crystal	space group	theory	SC transition temperature (mu star = 0.10) [K]	SC transition temperature (mu star = 0.16) [K]
Nb2AuSn	I4/mmm, No. 139	PBEsol+SOC	0.00	0.00
YPt2Sn	P63/mmc	PBEsol+SOC	0.12	0.00
B2 ScAg	-	DFT (r2SCAN)	0.42	0.00
Nb2W3Mo2	R-3m, No. 166	DFT (r2SCAN)	0.00	0.00
BaSn5	P6/mmm, No. 191	PBEsol+SOC	4.0	2.4
L12-ordered Cu3Ag	-	DFT (r2SCAN)	0.00	0.00
ZrW2	Fd-3m, No. 227	DFT (r2SCAN)	0.00	0.00
W2NiB2	Immm, No. 71	DFT (r2SCAN)	0.00	0.00
Pt3Si	C2/m, No. 12	PBEsol+SOC	0.00	0.00
LuNi2Al3	P6/mmm, No. 191	DFT (r2SCAN)	0.00	0.00
LaPtGa6	P4/mmm, No. 123	DFT (r2SCAN)	0.85	0.17
Y4ZnTe3	Cmmm, No. 65	PBEsol+SOC	0.00	0.00
SrAu2Ga2	P4/nmm, No. 129	DFT (r2SCAN)	2.1	1.0
Sc3Mg4Al	Immm, No. 71	DFT (r2SCAN)	0.00	0.00
CaPtIn2	Cmcm	DFT (r2SCAN)	0.00	0.00
CuAl2-type Ta2Ni	-	PBEsol+SOC	4.0	1.8
ScMgRh4Al2	P4/mmm	DFT (r2SCAN)	0.00	0.00
rock-salt InAs	-	DFT (r2SCAN)	9.5	6.7
Pt2CuIn	P4/mmm, No. 123	PBEsol+SOC	0.00	0.00
HfZr5	P6/mmm, No. 191	PBEsol+SOC	1.4	0.36
YbIn2	P63/mmc	DFT (r2SCAN)	0.00	0.00
V4AuGaC2	P-6m2, No. 187	PBEsol+SOC	0.00	0.00
HfRuSb	F-43m, No. 216	PBEsol+SOC	3.7	1.6
Nb3B4	Immm	DFT (r2SCAN)	0.66	0.00